## gas-phase reaction Ga(NH2)3 → Ga(NH2)2 + NH2
a collision-limit estimate on PBE0-D3(BJ) results
remark: not checked against measurements
log10 of the upper-bound first-order rate constant (s⁻¹) in the high-pressure limit at 200 °C: -21.0
log10 of the upper-bound first-order rate constant (s⁻¹) in the high-pressure limit at 300 °C: -14.1
log10 of the upper-bound first-order rate constant (s⁻¹) in the high-pressure limit at 400 °C: -9.3

## a-InGaZnO4 cooled at a rate of 3 × 10¹² K/s, O atom (bonded to 1 In, 2 Ga and 1 Zn; 2.91 Å from the defect) at interstitial H (charge -1; as H on metal; nearest metals Zn at 1.8 Å, Zn at 2.0 Å, Ga at 2.0 Å, Ga at 2.8 Å and Zn at 3.1 Å)
HSE06 on r2SCAN geometries results
remark: such values missed their lab check; a learned potential made the glass; usually not the lowest form at this charge
¹⁷O quadrupolar coupling constant C_Q: 3.53 MHz

## amorphous phase of In-Ga-Zn-O with 1:1:2 cation stoichiometry, O vacancy holding one H (charge 0; as H on metal; the missing O was bonded to 1 In and 2 Zn; nearest metals Zn at 1.8 Å, Zn at 2.2 Å, Zn at 2.8 Å, In at 3.0 Å and Zn at 3.3 Å)
HSE results
remark: not checked against measurements; a learned potential made the glass; it may ionize in a larger cell
energy with respect to the mean of the two adjacent charge states (positive means this state is never stable): 0.29 eV

## first intermediate in the aqueous cleavage of the Si-O bond of Si(NHSiH3)2(OH)-OSiH3 (a cluster model of silicon oxynitride) by HF with H3O⁺, 3 further explicit waters, etchant at 1 mol/L, its parts already together, associative path; at this point: adduct
B3LYP-D4/C-PCM results
Si–O distance to the leaving group: 1.657 Å
length of the new Si-F bond: 1.735 Å
angle between the newly bound group and the leaving group at the reaction center: 93 degrees

## zinc-blende AsGa (F-43m), substitutional Sn on the Ga site (SnGa), charge +1, atom: As with 3 Ga at 2.47 Å and 1 Sn at 2.60 Å, 2.6 Å from the defect
HSE06 ΔSCF on r2SCAN geometries results
remark: such values missed their lab check; one k-point can split like atoms by about 0.3 eV
As 3d binding energy shift with respect to the pristine bulk: 0.48 eV

## TaBr5* + SiH3* → TaBr4* + SiH3Br* step on the (10-12) surface of TaSi2 with Si termination
rev-vdW-DF2 results
remark: this method puts whole depositions too far uphill
reaction energy relative to isolated adsorbed species, without coadsorbate interactions: 0.44 eV

## gas-phase reaction ZrF4(NHMe2) → ZrF4 + HNMe2
a collision-limit estimate on PBE0-D3(BJ) results
remark: not checked against measurements
log10 of the upper-bound first-order rate constant (s⁻¹) in the high-pressure limit at 200 °C: 6.6
log10 of the upper-bound first-order rate constant (s⁻¹) in the high-pressure limit at 300 °C: 8.6
log10 of the upper-bound first-order rate constant (s⁻¹) in the high-pressure limit at 400 °C: 10.0

## 4-layer stack of BN in Ab Bc Ca Ab stacking, site order bottom to top, uppercase = anion, symmetric double-gate doping, T_el = 300 K, fixed ions, ΔV = V_vac(top) − V_vac(bottom), each extrapolated to the midplane of the outermost atoms
rev-vdW-DF2 results
remark: the same calculation in r2SCAN+rVV10 missed its lab check
potential step at a hole density of 3×10¹³ cm⁻²: 21.1 mV
potential step at a hole density of 1×10¹³ cm⁻²: 145.7 mV
potential step at a hole density of 0.3×10¹³ cm⁻²: 325.7 mV
electrostatic potential step Δφ in the undoped limit: 415.6 mV

## zinc-blende InP (F-43m), C on P's site next to interstitial H, charge 0, C3v symmetry, local vibrational mode: the 3rd highest of 4, 2-fold degenerate
r²SCAN results
KE(defect C)/KE(mode): 0.71
KE(defect H)/KE(mode): 0.23

## P21/c monoclinic phase of Hf0.5Zr0.5O2 with Ce dopants occupying 6.25% of cation sites, fully relaxed Hf15Zr15Ce2O64 supercell, one special quasi-random structure
r2SCAN+rVV10 results
remark: not checked against measurements
energy relative to the polar o-phase (Pca2_1): -23.9 meV per formula unit

## NiAs-type ScTe, structure optimized with r2SCAN
HSE06 + Boltzmann transport with a constant mean free path results
remark: not checked against measurements; without dispersion, so weakly bound layers or chains may lie too far apart
transverse Lorentz-force magnetoresistance Δρ/ρ (mean over three axes, B × MFP = 100 T nm): 0.55 %
transverse Lorentz-force magnetoresistance Δρ/ρ (mean over three axes, B × MFP = 1000 T nm): 25 %
ordinary (orbital) longitudinal magnetoresistance averaged over three axes at a field–mean-free-path product of 100 T nm: 0.26 %
ordinary (orbital) longitudinal magnetoresistance averaged over three axes at a field–mean-free-path product of 1000 T nm: 11 %

## gaseous InH2(iBu)
PBE0-D3(BJ) results
In-H bond distance, center to ligand: 1.733 Å
In-C bond distance, center to ligand: 2.170 Å
IAO charge on the central In: 0.64 e
atoms-in-molecules (AIM) charge of the central In atom: 1.13 e

## gaseous ZrFCl2, name: dichlorofluorozirconium
ωB97M-V//ωB97X-D3(BJ) results
cation energy change on optimisation from the neutral molecule's geometry: -0.24 eV

## gaseous CuCl(NMe3)⁻, doublet, anion of: chloro(trimethylamine)copper
ωB97X-D3(BJ) results
remark: the ion is at best metastable
distance between the copper and chlorine atoms: 2.287 Å
distance between the copper and nitrogen atoms: 2.311 Å
Cl–Cu–N interatomic angle: 98 degrees

## MeCHO adsorbed on bare α-MoO3(010), coverage 0.77 per nm², reacted: 1 of its C on 1 O, rearranged, and in the adsorbate 1 C-H bond opened and 1 O-H bond formed
r2SCAN+rVV10 results
remark: other products may be lower
adsorption energy of the reacted state relative to the gas-phase molecule (negative if exothermic): -1.22 eV

## W-doped polar orthorhombic (Pca2_1) Hf0.5Zr0.5O2 with W on 12.5% of the cation sites and compensating vacancies on 6.25% of the cation sites, cell and ions relaxed to zero stress, single Zr14Hf12W4O64 SQS cell, single-domain state, 1 along the long axis, 3 along P measured from the fluorite phase
GGA-PBEsol results
remark: not checked against measurements; the polar phase is strongly distorted; functionals disagree widely
effective thin-film piezoelectric constant d33,f, clamped in plane, along c: -3.31 pm/V